DFT results

crystal; symmetry; system; functional; work function [eV]
MgSc2Si2(100) surface; P4/mbm; Mg-terminated, with Si beneath; r2SCAN; 3.95